Crystal & Space group & Case & Method & Result \\
\hline
tetragonal Al$_{2}$FeMn(100) & I$\bar{4}$m2, tetragonal & t$_{film}$ = 7.2 Å & DFT (LDA) & DOS within ~0.2 eV of E$_{F}$ 0.844 states/eV per atom; spin polarization near the Fermi level -27.75 %; largest single-site spin moment (m$_{max}$) 3.214 μ_B \\
rhombohedral AlCaCu$_{2}$(11$\bar{2}$0) & R3m, rhombohedral & t$_{film}$ = 10.4 Å & MS-PBEl & DOS within ~0.2 eV of E$_{F}$ 0.524 states/eV per atom \\
tetragonal Ga$_{3}$Mn$_{2}$ & P4/m, tetragonal & - & HISS & DOS within ~0.2 eV of E$_{F}$ 0.329 states/eV per atom; spin polarization near the Fermi level -22.69 %; largest single-site spin moment (m$_{max}$) 4.057 μ_B \\
Ag4Al3 & I4/mmm & (101) surface, 8.5 Å film & r²SCAN+D4 & DOS within ~0.2 eV of E$_{F}$ 0.331 states/eV per atom \\
monoclinic C$_{2}$GeSi$_{3}$(010) & Cm, monoclinic & t$_{film}$ = 9.3 Å & DFT-PBEsol & DOS within ~0.2 eV of E$_{F}$ 0.297 states/eV per atom \\
tetragonal Au$_{2}$Ti(101) & I4/mmm, tetragonal & t$_{film}$ = 15.8 Å & vdW-DF2 & DOS within ~0.2 eV of E$_{F}$ 0.774 states/eV per atom; spin polarization near the Fermi level 21.04 %; largest single-site spin moment (m$_{max}$) 0.547 μ_B \\
orthorhombic Co$_{2}$CuPt$_{2}$(010) & Imm2, orthorhombic & t$_{film}$ = 5.4 Å & GAM & DOS within ~0.2 eV of E$_{F}$ 1.244 states/eV per atom; spin polarization near the Fermi level -70.14 %; largest single-site spin moment (m$_{max}$) 2.099 μ_B \\
Mg3La3Ir2Au & P-62m & (10-10) surface, 13.1 Å film & SOGGA & DOS within ~0.2 eV of E$_{F}$ 0.627 states/eV per atom \\
orthorhombic O$_{3}$PdRa$_{2}$ & Immm, orthorhombic & - & DFT-PBEsol & DOS within ~0.2 eV of E$_{F}$ 0.186 states/eV per atom; Hill shear modulus 40.89 GPa; Young's modulus (Voigt–Reuss–Hill average) 106.9 GPa; Poisson's ratio ν$_{H}$ in the Hill approximation 0.307; longitudinal wave velocity of the polycrystalline aggregate 4.001 km s⁻¹; polycrystalline shear wave velocity 2.110 km s⁻¹ \\
tetragonal CaGaGePd$_{2}$(100) & P4/nmm, tetragonal & t$_{film}$ = 6.2 Å & DFT-PBEsol & DOS within ~0.2 eV of E$_{F}$ 0.669 states/eV per atom \\
rhombohedral CaLa$_{2}$P(11$\bar{2}$0) & R$\bar{3}$m, rhombohedral & t$_{film}$ = 8.0 Å & r²SCAN+SOC & DOS within ~0.2 eV of E$_{F}$ 1.179 states/eV per atom \\
tetragonal Ga$_{2}$MnPd(110) & P4/mmm, tetragonal & t$_{film}$ = 3.9 Å & HSE12s & DOS within ~0.2 eV of E$_{F}$ 0.350 states/eV per atom; spin polarization near the Fermi level -6.96 %; largest single-site spin moment (m$_{max}$) 4.299 μ_B \\
Ti4WRu3 & P4/mmm & (110) surface, 8.6 Å film & hybrid DFT (HSE06) & DOS within ~0.2 eV of E$_{F}$ 0.675 states/eV per atom \\
Hf4Mn & I4/m & - & r²SCAN+rVV10 & DOS within ~0.2 eV of E$_{F}$ 0.841 states/eV per atom \\
hexagonal AuMg$_{3}$Pd$_{2}$Y$_{3}$ & P$\bar{6}$2m, hexagonal & - & mBEEF & DOS within ~0.2 eV of E$_{F}$ 0.797 states/eV per atom \\
orthorhombic PtZn$_{3}$ & Pmmn, orthorhombic & - & optB88-vdW & DOS within ~0.2 eV of E$_{F}$ 0.281 states/eV per atom \\